When Ga3Bi (P63/mmc) is calculated with rMS-RPBEl, the density of states within about 0.4 eV of the Fermi energy is 0.351 states/eV per atom.